GaNiLa [P2₁/c], (001)-oriented surface, top layer Ni, then LaGa; DFT-r2SCAN; surface energy 1.35 J/m2
Ca₄GeSe₅ [I4], (130)-oriented surface, top layer Ca₄GeSe₅, then Ca₄GeSe₅; r2SCAN+rVV10; tensile surface stress averaged over directions 0.8 N/m